First-principles data

- ordered CdS0.25Se0.25Te0.5 in R3m, #160: DFT-r2SCAN (remark: without LO-TO splitting) highest-frequency Γ mode without LO–TO splitting 267 cm⁻¹
- ordered Cd0.25Hg0.25Zn0.5S in P3m1, #156: DFT-r2SCAN (remark: without LO-TO splitting) highest-frequency Γ mode without LO–TO splitting 338 cm⁻¹
- Ga3Pt2 in P-3m1: DFT-PBEsol (remark: without LO-TO splitting) highest-frequency Γ mode without LO–TO splitting 222 cm⁻¹
- SnTaSSe3 in P3m1, #156, +3% shear strain between [11-20] and [1-100]: r2SCAN+D3(BJ) (remark: without LO-TO splitting) highest-frequency Γ mode without LO–TO splitting 328 cm⁻¹
- GeSi5 in I-4m2, at 2 GPa: DFT-r2SCAN (remark: without LO-TO splitting) highest-frequency Γ mode without LO–TO splitting 516 cm⁻¹
- ordered Mg0.5Zn0.5Y in P4/mmm, #123: DFT-HSE06 (remark: without LO-TO splitting) highest-frequency Γ mode without LO–TO splitting 218 cm⁻¹
- RbCa4P2As in P4/mmm: DFT-PBEsol (remark: without LO-TO splitting) highest-frequency Γ mode without LO–TO splitting 282 cm⁻¹
- RaAl2Br6 (radium aluminum bromide) in R3, #146: HSE06+D3(BJ) (remark: without LO-TO splitting) highest-frequency Γ mode without LO–TO splitting 463 cm⁻¹
- SnGeS4 in I-4: DFT-r2SCAN (remark: without LO-TO splitting) highest-frequency Γ mode without LO–TO splitting 392 cm⁻¹
- ordered Ga0.5Al0.5As0.25Sb0.75 in P3m1, #156: PET-OMat-S (machine-learned potential) (remark: without LO-TO splitting) highest-frequency Γ mode without LO–TO splitting 319 cm⁻¹
- BaLaPt2Zn2 in P-3m1: BLYP (remark: without LO-TO splitting) highest-frequency Γ mode without LO–TO splitting 171 cm⁻¹
- MoSi2-type AlAu2 in I4/mmm, #139, +0.5% biaxial strain in the (001) plane: SOGGA (remark: without LO-TO splitting) highest-frequency Γ mode without LO–TO splitting 206 cm⁻¹
- CsClF2 in C2/m, #12: DFT-r2SCAN (remark: without LO-TO splitting) highest-frequency Γ mode without LO–TO splitting 453 cm⁻¹
- intermetallic ScCo2Al in Fm-3m, #225, on the lattice of ScCo2Sn: DFT-r2SCAN (remark: without LO-TO splitting) highest-frequency Γ mode without LO–TO splitting 274 cm⁻¹
- intermetallic RuPb2 in I4/mcm, #140, at 4.5 GPa: DFT-HSE06 (remark: without LO-TO splitting) highest-frequency Γ mode without LO–TO splitting 206 cm⁻¹
- intermetallic RuIr5 in Cmmm, #65, +2% biaxial strain in the (001) plane: DFT-PBEsol (remark: without LO-TO splitting) highest-frequency Γ mode without LO–TO splitting 207 cm⁻¹
- Sr4As2HBr in R-3m, #166: PET-OMAD-S+D3(BJ) (machine-learned potential) (remark: without LO-TO splitting) highest-frequency Γ mode without LO–TO splitting 703 cm⁻¹
- ordered Cs0.5Na0.5LiSe in P4mm, #99: PET-MAD-S 1.6 (machine-learned potential) (remark: without LO-TO splitting) highest-frequency Γ mode without LO–TO splitting 385 cm⁻¹
- Cu2CdGeSTe3 in Cm: DFT-r2SCAN (remark: without LO-TO splitting) highest-frequency Γ mode without LO–TO splitting 310 cm⁻¹
- Hf2PtS6 in P-3m1, -2% uniaxial strain along [11-20]: r2SCAN+D3(BJ) (remark: without LO-TO splitting) highest-frequency Γ mode without LO–TO splitting 346 cm⁻¹
- TlRb2AsO4 in Imm2, #44: r2SCAN+D3(BJ)-ATM (remark: without LO-TO splitting) highest-frequency Γ mode without LO–TO splitting 810 cm⁻¹
- intermetallic Y2In in P63/mmc, #194, +2.4% uniaxial strain along [1-100], other dimensions held: DFT-PBEsol (remark: without LO-TO splitting) highest-frequency Γ mode without LO–TO splitting 161 cm⁻¹
- Sc2ZrN3 (scandium zirconium nitride) in I4/mmm, #139: DFT-PBEsol (remark: without LO-TO splitting) highest-frequency Γ mode without LO–TO splitting 580 cm⁻¹
- intermetallic LiMoOsIn in F-43m, #216: DFT-PBEsol (remark: without LO-TO splitting) highest-frequency Γ mode without LO–TO splitting 419 cm⁻¹
- BaHfAs2 (barium hafnium arsenide) in R-3m, #166: DFT-HSE06 (remark: without LO-TO splitting) highest-frequency Γ mode without LO–TO splitting 197 cm⁻¹
- Hf2TaVC4 in I4/mmm: PET-OMat-S (machine-learned potential) (remark: without LO-TO splitting) highest-frequency Γ mode without LO–TO splitting 708 cm⁻¹
- Ti4PAsBiSb in P2/m, -3% biaxial strain in the (001) plane: DFT-PBEsol (remark: without LO-TO splitting) highest-frequency Γ mode without LO–TO splitting 462 cm⁻¹
- HfNb3Ti2N6 in P3m1: DFT-PBEsol (remark: without LO-TO splitting) highest-frequency Γ mode without LO–TO splitting 678 cm⁻¹
- Cu3AlS4 (copper aluminum sulfide) in I-42m, #121, +0.75% uniaxial strain along [001]: DFT-PBEsol (remark: without LO-TO splitting) highest-frequency Γ mode without LO–TO splitting 424 cm⁻¹
- ZrAl2 in P6/mmm, -4.5% uniaxial strain along [1-100]: HSEsol (remark: without LO-TO splitting) highest-frequency Γ mode without LO–TO splitting 465 cm⁻¹
- ZrMoSe3Te in P3m1, at 2 GPa: rVV10 (remark: without LO-TO splitting) highest-frequency Γ mode without LO–TO splitting 312 cm⁻¹
- Cu2AlTlSe4 (copper aluminum thallium selenide) in I-4, #82: DFT-r2SCAN (remark: without LO-TO splitting) highest-frequency Γ mode without LO–TO splitting 338 cm⁻¹